Within r²SCAN+rVV10 and r²SCAN, monoclinic AgCd2InS4 (Cm) is found to have a polaron-renormalised hole mass of 1.1 m_e.
Within DFT (r2SCAN), monoclinic Cu2ZnSiTeSe3 (Cm) is found to have an rms vibrational amplitude of copper along a single axis at T = 298 K of 0.126 Å, an rms vibrational amplitude of zinc along a single axis at T = 298 K of 0.116 Å, an rms vibrational amplitude of silicon along a single axis at T = 298 K of 0.090 Å, an rms vibrational amplitude of tellurium along a single axis at T = 298 K of 0.096 Å and an rms vibrational amplitude of selenium along a single axis at T = 298 K of 0.096 Å.
Within DFT (r2SCAN), monoclinic Pd6PtAg2 (C2/m) is found to have an electric field gradient Vzz at Pt of -0.96 ×10²¹ V/m² and an electric field gradient asymmetry η at the platinum nucleus of 0.77.
monoclinic La2PtZnIn (P2_1/m) was studied in DFT (r2SCAN), where its electric field gradient Vzz at Pt equals 38.8 ×10²¹ V/m² and its electric field gradient asymmetry η at the platinum nucleus equals 0.61.
Within HSE06 + SOC, conduction-band electrons in orthorhombic Ba2SiS4 (barium thiosilicate) (Pnma) is found to have a S (300 K, doping 1e+21 cm⁻³) of -29 μV/K.
Within r²SCAN+U, Mn2FeO4 (C2/c) is found to have a volume per atom of 11.2 Å³ per atom.
Within r²SCAN + SOC, orthorhombic TiCo5 (Cmmm) is found to have a μ_orb of Ti (spins ∥ b) of -0.016 Bohr magnetons and an orbital magnetic moment of titanium with spins along the a axis of -0.018 Bohr magnetons.
Mn2Au6Ga (P42/mnm) was studied in r²SCAN + SOC, where its magnetic anisotropy energy density equals -0.091 MJ/m³ and its magnetocrystalline energy equals -0.043 meV per magnetic atom.
Within DFT (r2SCAN), monoclinic Pd2Au2Zn7 (C2/m) is found to have an electric field gradient Vzz at Au of 13.9 ×10²¹ V/m² and an electric field gradient asymmetry η at the gold nucleus of 0.78.
tetragonal TaFe2B2 (I4/mmm) was studied in r²SCAN + SOC, where its orbital magnetic moment of boron with spins along the a axis equals -0.004 Bohr magnetons.
the SrZn2P2(0001)/PbS(111) heterojunction was studied in r²SCAN+rVV10 with HSE06 band edges (remark: this method missed its lab check), where its valence band step from the substrate to the film equals 0.01 eV and its conduction band step from the substrate to the film equals 1.16 eV.
The 193Ir Mössbauer resonance in tetragonal Ir4Al (I4/m) was studied in DFT (r2SCAN), where its quadrupole splitting (QS) at the Ir site equals 1.22 mm/s, its electric field gradient Vzz at Ir equals 7.41 ×10²¹ V/m² and its electric field gradient asymmetry η at the iridium nucleus equals 0.66.
Within hybrid DFT (HSE06), monoclinic KNiCoF6 (C2) is found to have a largest sphere-integrated Co moment magnitude of 3.21 Bohr magnetons, a largest sphere-integrated Ni moment magnitude of 1.76 Bohr magnetons and a largest sphere-integrated F moment magnitude of 0.14 Bohr magnetons.
Within DFT (r2SCAN), KH2PO3S (Cm) is found to have an rms vibrational amplitude of potassium along a single axis at T = 298 K of 0.156 Å, an rms vibrational amplitude of hydrogen along a single axis at T = 298 K of 0.161 Å, an rms vibrational amplitude of phosphorus along a single axis at T = 298 K of 0.108 Å, an rms vibrational amplitude of oxygen along a single axis at T = 298 K of 0.134 Å and an rms vibrational amplitude of sulfur along a single axis at T = 298 K of 0.138 Å.
Within DFT (r2SCAN), BaPt2 (P6/mmm) is found to have an electric field gradient Vzz at Pt of 8.12 ×10²¹ V/m² and an electric field gradient asymmetry η at the platinum nucleus of 0.00.
Within DFT (r2SCAN), Ir4Zn2InSn (P4/mmm) is found to have an electric field gradient Vzz at Ir of -2.10 ×10²¹ V/m², an electric field gradient asymmetry η at the iridium nucleus of 0.77, an Ir quadrupolar coupling constant CQ (absolute value) of 41.4 MHz and a highest-frequency Ir NQR line of 22.7 MHz.
monoclinic Cu2HgGeTe3S (Cm) was studied in r²SCAN+rVV10, where its rms vibrational amplitude of copper along a single axis at T = 298 K equals 0.135 Å, its rms vibrational amplitude of mercury along a single axis at T = 298 K equals 0.153 Å, its rms vibrational amplitude of germanium along a single axis at T = 298 K equals 0.102 Å, its rms vibrational amplitude of tellurium along a single axis at T = 298 K equals 0.109 Å and its rms vibrational amplitude of sulfur along a single axis at T = 298 K equals 0.108 Å.
A Nb-for-Zr substitution in orthorhombic zirconium(IV) nitride (Wyck. 4c, x/a = 0.07, y/b = 0.25, z/c = 0.12) was studied in r²SCAN with HSE06 band edges (remark: further charges may be stable), where its (+1/0) defect level above the top of the valence band equals 1.97 eV and its (+1/0) defect level below the bottom of the conduction band equals 0.02 eV.
tetragonal Ca2Pd4AuGa3 (P-4m2) was studied in DFT (r2SCAN), where its Au quadrupolar coupling constant CQ (absolute value) equals 38.1 MHz and its highest-frequency Au NQR line equals 19.0 MHz.
Within r²SCAN+rVV10, monoclinic PtTe5 (C2/m) is found to have an electric field gradient Vzz at Pt of -3.92 ×10²¹ V/m² and an electric field gradient asymmetry η at the platinum nucleus of 0.50.
Interstitial H in InAlSb2 (R3m) was studied in DD-RSH-CAM, where its (+1/−1) defect level above the top of the valence band equals 0.41 eV and its (+1/−1) defect level below the bottom of the conduction band equals 0.82 eV.
Within DFT (r2SCAN), tetragonal Ho2Au2In (P4/mbm) is found to have a position of the lowest plasmon resonance of 11.65 eV.
FeB-type titanium monoboride was studied in r²SCAN0, where its E_form equals -0.92 eV atom⁻¹. Measurements on it find a formation enthalpy of -160 kJ/mol, or -0.829 eV/atom (298 K).
tetragonal Sc4FeIn3 (P4/mmm) was studied in r²SCAN + SOC, where its orbital magnetic moment of iron with spins along c equals 0.047 Bohr magnetons and its orbital magnetic moment of iron with spins along the a axis equals 0.056 Bohr magnetons.